Within DFT (PBEsol), ZnInGa3 (space group Cm, no. 8) is found to have a formation energy of 0.0 eV atom⁻¹.

MoRu3 (space group P63/mmc, no. 194) was studied in r2SCAN meta-GGA, where its mass per unit volume equals 11.86 g cm⁻³, its nearest-neighbor distance averaged over all atoms equals 2.676 Å, its cell length a equals 5.462 Å, its unit-cell parameter c equals 4.325 Å and its average Mo-site bond length (12 nearest neighbors) equals 2.704 Å.